DFT results

Calculations on SrRhCoSn2 intermetallic in #129 with DFT-PBEsol yield a density of states within about 0.4 eV of the Fermi level of 0.735 states/eV per atom.

Calculations on Cu_Au in Ag1 Au2 In1 Mg2 Y3 in #8 (1 out of 6) with r²SCAN+SOC yield a density of states within about 0.4 eV of the Fermi level of 0.618 states/eV per atom.

Calculations on Hf3ZrS7Te in P3m1 with r²SCAN-L (remark: doubtful) yield a density of states within about 0.4 eV of the Fermi level of 0.174 states/eV per atom.

With DFT-r2SCAN, we obtain for Ga substituting for In in Ag3In in I4/mmm (20% Ga) (remark: doubtful: the k-mesh, or the interpolation on it, may be too coarse) a density of states within about 0.4 eV of the Fermi level of 0.275 states/eV per atom.